Simulation summary

1. Ga₄Al₅ in Cmmm: DFT-r2SCAN mean atomic volume 17 Å^3/atom
2. CsNiPaS₃ in P2₁/m: r2SCAN+rVV10 magnetic polarization J 0.004 T, electron spin polarisation at ε_F 68 %
3. MgPt₂In₃ in Pmc2₁: DFT-r2SCAN CIELAB lightness L* 82, CIELAB a* 0.00, yellowness (b*) -1, chroma in the CIE L*a*b* colour space 1
4. K2HAsO4·6H2O in Cc: r2SCAN shifted to the HSE06 gap direct absorption edge (α = 1 μm⁻¹) 6.91 eV, calculated absorption onset relative to the band gap 0.61 eV, direct absorption edge (α = 10 μm⁻¹) 7.45 eV, absorption coefficient at 589 nm from direct transitions 0.00 per μm, maximum theoretical PV efficiency for a 0.5-micrometer-thick absorber (direct absorption only) 0.0 %
5. Rb₂In₂Sb₂O in C2/m: r2SCAN+rVV10 shifted to the HSE06 gap calculated absorption onset relative to the band gap 0.32 eV, direct absorption edge (α = 10 μm⁻¹) 2.16 eV, absorption coefficient at 589 nm from direct transitions 7.3 per μm, maximum theoretical PV efficiency for a 0.5-micrometer-thick absorber (direct absorption only) 25.5 %
6. Co₅Pd in Cmmm: DFT-r2SCAN mass density 9.55 g/cm3
7. Cu₂Br₁₃ in P1̄: r2SCAN+rVV10 m_dh* 5.1 m_e, effective DOS N_v (T = 300 K) 2.9e+20 cm⁻³, energy offset ΔE to the next same-spin valence band 0.21 eV
8. Cs5AuP2 in P63/mmc: r2SCAN+rVV10 electron occupation of the 5p subshell per cesium atom 5.9, barycentre of the filled part of the Cs 5p band referenced to the valence band edge E_v -10.28 eV, electron occupation of the 5d subshell per gold atom 9.7, barycentre of the filled part of the Au 5d band referenced to the valence band edge E_v -4.16 eV, electron occupation of the 3p subshell per phosphorus atom 4.6, barycentre of the filled part of the P 3p band referenced to the valence band edge E_v -1.16 eV